## fluorinated m-HfO₂(-111) slab with 18.3 F atoms per nm² of surface, surface F atom (bonded to 2 Hf; 0.3 Å below the adsorbate-free surface's top heavy atom; one of 3 alike) beside intact adsorbed SiMe3(NMe2), coverage = 0.76/nm2
HSE06 ΔSCF on r2SCAN+rVV10 geometries results
remark: its lab check passed, but had no case like this; the surface is metastable, as it has a lower form; a bond of the surface opens
F 1s XPS peak position on a binding-energy scale zeroed at the adsorbate-free surface's vacuum level and calibrated with one measured line: 692.71 eV

## pristine W(110), F atom (bonded to Hf, and to W of the surface; one of 3 alike) of intact adsorbed HfF4, coverage = 0.88/nm2
RPBE ΔSCF on r2SCAN+rVV10 geometries results
remark: its lab check passed, but had no case like this
F 1s core-electron binding energy (CEBE) from EF on a scale anchored to one measured line: 684.80 eV

## amorphous Al₂O₃ with a surface OH density of 7.2 nm⁻², F atom (bonded to Ti; one of 3 alike) of intact adsorbed TiF4, coverage = 0.90/nm2
PBEsol ΔSCF on r2SCAN+rVV10 geometries results
remark: its lab check passed, but had no case like this; one small patch, and a learned potential made the glass; the surface is metastable, as it has a lower form; partly dissociated, with a bond stretched by over 18%; a bond of the surface opens
F 1s XPS peak position on a binding-energy scale zeroed at the adsorbate-free surface's vacuum level and calibrated with one measured line: 689.19 eV

## clean Si-Co-Si trilayer-terminated CoSi₂(111), F atom (bonded to C; one of 6 alike) of intact adsorbed hexafluoroacetylacetone (enol), coverage = 0.91/nm2
r2SCAN ΔSCF on r2SCAN+rVV10 geometries results
remark: its lab check passed, but had no case like this
F 1s core-electron binding energy (CEBE) from EF on a scale anchored to one measured line: 687.09 eV

## half-monolayer (2×1) phase of O in triply coordinated sites on Mo(110), F atom (bonded to Si; F-Si 1.61 Å) of intact adsorbed SiF4, coverage = 0.89/nm2
r2SCAN ΔSCF on r2SCAN+rVV10 geometries results
remark: its lab check passed, but had no case like this; partly dissociated, with a bond stretched by over 18%; at best metastable, as a reacted form is lower
F 1s core-electron binding energy (CEBE) from EF on a scale anchored to one measured line: 685.47 eV

## AlN(0001), with NH2 on three in four of the top Al atoms and NH3 on the rest, F atom (no bond to the surface; accepting 3 H bonds from N) of reacted XeF2 (split into Xe (with no bond to the surface), F (with no bond to the surface) and F (on Al)), coverage 1.00 per nm²
HSE06 ΔSCF on r2SCAN+rVV10 geometries results
remark: its lab check passed, but had no case like this; the slab has an unscreened polarization field; the slab's own field lowers the top's lines by roughly 0.55 eV against the substrate's; other products may be lower
F 1s XPS peak position on a binding-energy scale zeroed at the adsorbate-free surface's vacuum level and calibrated with one measured line: 686.01 eV

## pristine Ru(0001), F atom (bonded to C) of intact adsorbed CF2, coverage = 0.99/nm2
RPBE ΔSCF on r2SCAN+rVV10 geometries results
remark: its lab check passed, but had no case like this
F 1s core-electron binding energy (CEBE) from EF on a scale anchored to one measured line: 685.55 eV

## p(2×2) asymmetric-dimer reconstruction of clean Si(100), F atom (bonded to Si of the surface) of reacted SiMe3F (split into C3H9Si (on Si) and F (on Si)), coverage = 0.85/nm2
HSE06 ΔSCF on r2SCAN+rVV10 geometries results
remark: its lab check passed, but had no case like this; other products may be lower
F 1s XPS peak position on a binding-energy scale zeroed at the adsorbate-free surface's vacuum level and calibrated with one measured line: 690.34 eV

## 0.25 ML O(fcc)/Ir(111)-(2×2), F atom (bonded to Ir of the surface; one of 2 alike) of reacted F2 (split into 2 × F (on Ir)), coverage = 0.98/nm2
PBEsol ΔSCF on r2SCAN+rVV10 geometries results
remark: its lab check passed, but had no case like this; other products may be lower
F 1s core-electron binding energy (CEBE) from EF on a scale anchored to one measured line: 682.00 eV

## gaseous zirconium tetrafluoride (ZrF4), F atom (bonded to Zr; one of 4 alike), isolated molecule
r2SCAN ΔSCF on r2SCAN+rVV10 geometries results
remark: its lab check passed, but lacked some of these elements
fluorine 1s ionisation energy referred to the vacuum level and calibrated against one measured line: 692.42 eV
F 1s XPS chemical shift referenced to the F atom bonded to H in the free HF molecule: -1.89 eV
F 1s CLS in the initial-state approximation, relative to F bonded to H in isolated HF molecules: 0.20 eV
electronic relaxation part of the fluorine 1s XPS shift, referenced to F attached to H in HF vapour: -2.09 eV

## SiO₂ on a 4H-SiC(1-100) substrate, added F atom (bonded to 1 Si at 1.59 Å; 1.1 Å into the amorphous SiO2 from the interface) at a Si dangling bond (backed by three C) with added F (charge 0; 0.3 Å into the amorphous SiO2 from the interface) in a stack
PBEsol ΔSCF on HSE06 geometries results
remark: atoms' shifts narrowly missed their lab check; one small model of the interface
F 1s binding energy relative to the 4H-SiC valence band maximum, calibrated to one measured line: 684.76 eV

## clean RuAl(110) surface, F atom (bonded to Al and Ru of the surface; one of 2 alike) of reacted F2 (split into 2 × F (on Al and Ru)), coverage = 1.00/nm2
r2SCAN ΔSCF on r2SCAN+rVV10 geometries results
remark: its lab check passed, but had no case like this; other products may be lower
F 1s core-electron binding energy (CEBE) from EF on a scale anchored to one measured line: 684.24 eV